Ag3AsBr6 (R-3, No. 148) by HSE06 => theoretical bandgap energy 2.6 eV
vacancy-ordered double perovskite Rb2HfBr6 (Fm-3m) by r2SCAN+rVV10 => theoretical smallest direct gap 3.51 eV